Calculated properties

HSE06 on r2SCAN geometries gives an In atom (with a share of the trapped electrons; neighbours O at 2.16, 2.20, 2.25 and 2.30 Å; nearest metal Zn at 2.64 Å; 5.22 Å from the defect) at interstitial H (charge -1; as a hydroxyl; nearest metals Ga at 2.5 Å, Ga at 2.6 Å, Zn at 2.6 Å, Ga at 2.8 Å and Zn at 2.9 Å) in a-InGaZnO4 (cooling rate 270 K/ps) (remark: such values missed their lab check, which had only other elements; a learned potential made the glass; it may ionize in a larger cell; metals trap two of the electrons, and in HSE06 such forms are almost never as stable as charge +1) a ¹¹⁵In NQCC (C_Q) of 183 MHz and an EFG tensor asymmetry of 0.56.